Simulation summary

| Compound | Case | Method | Remark | Conduction band minimum below the vacuum level [eV] |
|---|---|---|---|---|
| Sb2Se2Te | 2D sheet | HSEsol | - | 4.64 |
| Mg2SnBr6 | sheet, -1.6% biaxial strain in its plane | DFT (PBEsol) | - | 3.41 |
| PbSe | 2D sheet | DFT (PBEsol) | - | 3.29 |
| CdH2O2 | 2D sheet | PBEsol+D3(BJ) | - | 2.01 |
| CaSn3O4 | sheet, +3% biaxial strain in its plane | DFT (PBE) | doubtful | 2.95 |
| InSe | 2D sheet, +2% in-plane biaxial strain | DFT-LDA | - | 4.03 |
| GeTe | 2D sheet | HSE06@PBE | - | 3.15 |
| WMoSe3Te | 2D sheet, uniaxial strain εxx = -1.5%, x ∥ shortest lattice vector | rev-vdW-DF2 | doubtful | 4.13 |